Simulation summary

Task: estimate the rev-vdW-DF2 result for the sublimation 1/4 K4(OSiMe3)4(s) → KC3H9OSi(g) (molecular crystal, space group F-43c, 2 formula units per primitive cell) (remark: this method missed its lab check on differences between like compounds).
Answer: ΔZPVE (solid → vapor) -4.9 kJ/mol